trigonal EuGeN2 (P3m1, No. 156), +2% (0001) biaxial strain, out-of-plane dimension fixed by PBEsol → net spin moment 1.67 μB per atom
rhombohedral CaSc2ZrO6 (R32, No. 155) by SevenNet-l3i5 (machine-learned potential) → ΔHf -3.23 eV/atom
orthorhombic TiTa2Al9 (Fmmm, No. 69), biaxially strained by +1.5% in the (001) plane by PET-OMat-S (machine-learned potential) → total energy per atom referenced to zero strain 6.420 meV/atom, mean in-plane stress σ∥ (positive = tensile) 4.196 GPa
Ru (ruthenium) by PBEsol → lowest optical-branch frequency at the BZ center (negative for an imaginary mode) 196.3 cm-1
orthorhombic In3PAs2 (Imm2, No. 44) by GFN1-xTB (tight binding) (remark: without LO-TO splitting) → ω_max(Γ) 326 cm-1
rhombohedral Mn4O3S3 (R32, No. 155) by PBE → volume 13.2 A^3/atom
monoclinic Sn2Ge3SiN8 (Cm, No. 8) by HSE06@PBE → calculated Eg 2.33 eV
orthorhombic TiW (Cmmm, No. 65), biaxially strained by -1% in the (001) plane by LDA → DOS near EF (about ±0.2 eV) 1.387 states/eV per atom, Fermi-surface average of vF 4.120 10⁵ m/s
monoclinic AlSc3O6 (Cm, No. 8) by MACE-MPA-0 (machine-learned potential) → ΔHf -3.45 eV/atom
hexagonal NaHgSb (P63/mmc, No. 194) by PBEsol → ΔHf -0.22 eV/atom
monoclinic NbS2Cl2 (C2/m, No. 12), -1.6% uniaxial deformation along [100] by LDA → calculated Eg 0.97 eV; vs experimental value: unstrained NbS2Cl2 (C2/m): band gap = 1.89 eV (single crystal, 298 K, indirect, optical absorption)
rhombohedral Ga5ScN6 (R3, No. 146) by PBEsol → conduction-band effective mass 0.21 m0
Ru2Co4InAl (R-3m) by MACE-MPA-0 (machine-learned potential) → ΔHf 0.06 eV/atom
rhombohedral CdCl2 (cadmium chloride) (R-3m, No. 166), biaxially strained by +2% in the (0001) plane by PBE+D3(BJ) → strain perpendicular to the (0001) plane -2.013 %
β-molybdenum monoboride (Cmcm, No. 63) by revPBE → DOS near EF (about ±0.2 eV) 0.451 states/eV per atom, Fermi-surface average of vF 5.725 10⁵ m/s
rhombohedral ScBi2FeO6 (R3, No. 146), -1.5% uniaxial deformation along [0001] by HSEsol (remark: not the ground state) → maximum site-projected spin moment 3.971 μB
rhombohedral Ga5AlN6 (R3, No. 146) by PET-OMat-S (machine-learned potential) → lowest optical-branch frequency at the BZ center (negative for an imaginary mode) 149.3 cm-1
In2NAs (P3m1) by PBE+D3 (remark: doubtful) → Fermi-surface average of vF 3.736 10⁵ m/s
trigonal SnGe15 (P3m1, No. 156) by rSCAN (remark: doubtful: it includes the strain energy of another functional's geometry) → ΔHf 0.04 eV/atom
cubic AgRu3 (Pm-3m, No. 221) by LDA (remark: doubtful) → G_Hill 118.6 GPa, Young's modulus (Voigt–Reuss–Hill average) 313.6 GPa, elastic modulus C11 403.6 GPa, elastic modulus C12 238.9 GPa, elastic modulus C44 151.5 GPa, νH 0.322
WMoS2Se2 (Pm) by SevenNet-l3i5+D3(BJ) (machine-learned potential) → ΔHf -0.81 eV/atom
rhombohedral LaNi3 (R-3m, No. 166), +1% uniaxial deformation along [1-100] by PET-OMat-S (machine-learned potential) → total energy per atom referenced to zero strain 0.476 meV/atom, uniaxial stress σ (positive in tension) 1.003 GPa
hexagonal LiVNI (P-6m2, No. 187) by LDA (remark: doubtful) → DOS near EF (about ±0.2 eV) 0.753 states/eV per atom
monoclinic W3Ge2Si4 (Cm, No. 8), +2.25% (001) biaxial strain, out-of-plane dimension fixed by PBEsol → DOS near EF (about ±0.2 eV) 0.165 states/eV per atom
monoclinic Bi2Sb2P3Br3 (Cm, No. 8), using the Bi2Sb2P3I3 cell parameters by PBEsol → average nearest-neighbor distance 2.598 Å, average first-shell bond length around the Br site 2.849 Å
tetragonal LaNiAsO (P4/nmm, No. 129), under 4 GPa by r2SCAN → DOS near EF (about ±0.2 eV) 0.382 states/eV per atom
Ga3As2N, atomically thin sheet, using the Ga3P2N cell parameters by HSE03 → calculated minimum vertical band gap 1.718 eV
hexagonal LaNi4B (P6/mmm, No. 191) by PBE → net spin moment 0.00 μB per atom
orthorhombic HTiS2 (Cmcm, No. 63) by r2SCAN → volume 15.2 A^3/atom
Y4Sb2Se3 (P-43m) by PBE → ΔHf -1.01 eV/atom
orthorhombic PtSi2C2Sn (Imm2, No. 44) by PET-OMat-S (machine-learned potential) → volume 14.4 A^3/atom
HfNiGe (P4/nmm) by PBE → crystallographic density Dx 10.93 g/cm^3, average nearest-neighbor distance 2.565 Å, a 3.835 Å, unit cell dimension c 6.401 Å, mean distance between the hafnium site and the 13 closest atoms 3.018 Å